r2SCAN+U predicts that InCeK₂Cl₈ (No. 10) has an energy above hull (E_hull) of 68 meV/atom and a ρ of 2.68 g/cm³.

r2SCAN+rVV10 gives C₁₀H₁₃BiCl₂O₂ (No. 2) a Bi 6p PDOS per atom integrated over occupied states of 1.7, a band center ε_6p − E_VBM of occupied Bi states of -2.64 eV, an O 2p PDOS per atom integrated over occupied states of 4.3, a band center ε_2p − E_VBM of occupied O states of -4.36 eV, a Cl 3p PDOS per atom integrated over occupied states of 5.5 and a band center ε_3p − E_VBM of occupied Cl states of -1.60 eV.